DFT results

crystal; case; method; remark; areal density of N(film)–Re(electrode) contacts [per nm²]; shortest N(film)–Re(electrode) distance [Å]; average N(film)–Re(electrode) bond length [Å]; areal density of Ga(film)–Re(electrode) contacts [per nm²]; shortest Ga(film)–Re(electrode) distance [Å]; average Ga(film)–Re(electrode) bond length [Å]
a shorted capacitor of wurtzite Ga0.67Sc0.33N (0001) between Re(0001) electrodes; 8 cation planes thick, ordered alloy with zigzag chains of the rarer cation, hcp Re strained to fit the film, single domain, at the interface that the polarization points away from; r2SCAN+rVV10; "not checked against measurements; an interface reacted"; 24.7; 2.06; 2.14; 14.1; 2.57; 2.76